Computed values

compound, space group, system, functional, remark, result
"amorphous multicomponent oxide with In, Ga and Zn cations in a mole ratio of 2:1:3", -, "O atom (of a hydroxyl; neighbours Ga at 2.04 Å (which has 5 O), Zn at 2.17 Å (6 O), In at 2.36 Å (5 O); H at 0.972 Å; 0.97 Å from the defect) at interstitial H (charge +1; as a hydroxyl; nearest metals Ga at 2.5 Å, In at 2.5 Å, Ga at 2.8 Å, Zn at 2.9 Å and In at 2.9 Å)", r²SCAN with half a core hole, such values missed their lab check; a learned potential made the glass, "E_onset(with defect) − E_onset(without defect) for the same atom's O K-edge absorption 2.00 eV; ΔE_centroid (O K-edge XAS, relative to the same atom without the defect) 1.20 eV"
baddeleyite-type hafnium dioxide, -, "complex formed by H at an interstitial site and Sn replacing Hf, total magnetic moment 1 μB for q = 0 and 0 μB for q = -1, metastable configuration at q = 0", DFT-r2SCAN, "one charge is never the lowest (negative U); it has rearranged away from the named sites; the host also self-traps holes; from an extrapolated curve; such barriers missed their lab check, and real ones can be far lower", classical hole capture barrier at charge -1 from the configuration coordinate diagram 0.07 eV
bare monoclinic ZrO2(001), -, "ordered monolayer of the amine C4H11N (R-NH2 → RNH2*, R = butyl), 2.48 molecules per nm², 2 per cell", BEEF-vdW on rev-vdW-DF2 geometries, not checked against measurements; the surface may rebuild to a lower form; includes a rearrangement of the surface, "ΔE_rxn per molecule (vs uncoated surface + gas, negative if favourable) -1.39 eV"
Langmuir–Hinshelwood step NH₃* + Cl* → NH₂* + HCl* on the (321) surface of Mo precovered with 7.2 Cl per nm², -, periodic surface cell of 1.11 square nanometres, rev-vdW-DF2, "this method missed its lab check on clean surfaces' barriers; the barrier may be too high, as the path starts above the reactants' lowest state; the layer rearranges into a higher form than its reference, and a lower one may exist; it binds differently on the clean surface", "TS energy shift, covered minus clean surface, gas-referenced 0.50 eV"
NiSi2, Fm-3m, "interstitial N, most stable site, N next to 2 Si and 1 Ni, N taken from N2 gas", PBEsol on rescaled r²SCAN geometries, not checked against measurements, solution energy E_sol excluding zero-point energy 1.41 eV; solution energy including r2SCAN zero-point energy 1.44 eV
gaseous SnCl2I2, -, name: dichlorodiiodotin, binary-encounter-Bethe (BEB) theory on G0W0 levels//ωB97X-D3(BJ), not checked against measurements, total cross section for ionization by electron impact at 100 eV 19.0 Å²; total cross section for ionization by electron impact at 200 eV 14.0 Å²; total cross section for ionization by electron impact at 500 eV 7.73 Å²; total cross section for ionization by electron impact at 1000 eV 4.57 Å²
free-standing (010) slab of polar orthorhombic (Pca21) Hf₀.₅Zr₀.₅O₂ with 6 cation layers, -, "polar axis c, Hf and Zr in alternate planes, 2×1 cell, bare, doped with 1 Sr for Hf and 1 O vacancy per 53 Å² cell, dopants in the second cation layer", r²SCAN+rVV10, not checked against measurements, mean effective co-ordination number of strontium 7.2; average length of the bonds formed by strontium 2.498 Å; average Bader charge of Sr 1.60 e; d_min(Sr–V_O) 2.07 Å; mean change in the vectors of bonds distant from the dopant sites 0.11 Å
alpha-cristobalite SiO₂ (101) surface carrying 4.9 × 10¹⁴ single silanols/cm², -, "band of the O-H stretch of weakly hydrogen-bonded OH bonded to Si (mixed with the O-H stretch of hydrogen-bonded OH bonded to Hf; one mode per cell) at the reacting site after the step O-HfBr3* + H2O → O-HfBr2(OH)* + HBr (earlier: HfBr4 binds at O-H and loses Br as HBr), slab model with a cell area of 1.6 nm²", DFT-PBEsol, "not checked against measurements; the product may have lower forms; rough, from few k-points", sum of the two in-plane components of the infrared intensity per cell 390 km/mol
the reaction Cu(dmap)2* → Cu(dmap)* + dmap* on Al-terminated θ-CuAl2(001) precovered with 5.5 C2H5 per nm², -, "1.83 nm² cell, dmap: 1-dimethylamino-2-propoxide", harmonic transition-state theory on RPBE//rev-vdW-DF2, "the surface itself rearranges; the layer rearranges into a higher form than its reference, and a lower one may exist; any barrier to entering the layer is left out; may be too fast, as any rise to the separated fragments isn't counted", "log10 of the probability of reaction per impinging gas molecule at 300 °C, provided the layer does not block it -41.1"
the gas-phase protolysis ZrCl3I + HI → ZrCl2I2 + HCl, -, -, ωB97M-V//ωB97X-D3(BJ), this method missed its lab check on activation energies, "ΔH‡ (298 K, singlet path, vs. separated reactants) 40.5 kJ/mol"
amorphous Ga-Zn oxide (Ga:Zn = 2:1), -, "Ga atom (bonded to 4 O at 1.82 to 1.93 Å), defect-free, quenched sample 6", r²SCAN with semicore states, such values missed their lab check; a learned potential made the glass, gallium-71 quadrupolar coupling C_Q -22.7 MHz
bare GaN(101̄0) surface, -, "ordered monolayer of the carboxylic acid C12H24O3 (R-COOH → RCOO* + H*, R = 11-hydroxyundecyl, H* on a surface anion), packing density 3.04 molecules/nm², 1 per supercell", BEEF-vdW on rev-vdW-DF2 geometries, not checked against measurements, "ΔE_rxn per molecule (vs uncoated surface + gas, negative if favourable) -3.99 eV"